Q: What does MACE-MPA-0 (machine-learned potential) give for Al4 Co1 Rh2 (R-3m)?
A: The shear modulus (Hill average) is 77.74 GPa, the Young's modulus (Hill average) is 199.7 GPa, the elastic constant C11 is 272.2 GPa, the elastic constant C12 is 105.9 GPa, the elastic constant C13 is 89.62 GPa and the elastic constant C33 is 273.1 GPa.

Q: What does PET-OMat-S (machine-learned potential) give for Ag2 Al9 Cu1 (P-3m1)?
A: The shear modulus (Hill average) is 7.12 GPa, the Young's modulus (Hill average) is 20.70 GPa, the elastic constant C11 is 82.18 GPa, the elastic constant C12 is 69.59 GPa, the elastic constant C13 is 81.23 GPa and the elastic constant C33 is 94.09 GPa.

Task: estimate the MACE-MPA-0 (machine-learned potential) result for Bi3 La1 O12 Sc4 (P1).
Answer: shear modulus (Hill average) 58.51 GPa, Young's modulus (Hill average) 147.2 GPa, highest zone-centre vibration of the computed cell 646.4 cm⁻¹, energy of mixing from ScBiO3 and ScLaO3 in the Cc structure 6.501 meV/atom, Poisson's ratio (Hill average) 0.258 and longitudinal speed of sound in a polycrystal 5.194 km/s

Q: What does GGA-PBEsol give for Bi1 Hg1 P1 (R3m)?
A: The shear modulus (Hill average) is 10.73 GPa, the Young's modulus (Hill average) is 28.45 GPa, the elastic constant C11 is 54.43 GPa, the elastic constant C12 is 25.69 GPa, the elastic constant C13 is 16.65 GPa and the elastic constant C33 is 31.01 GPa.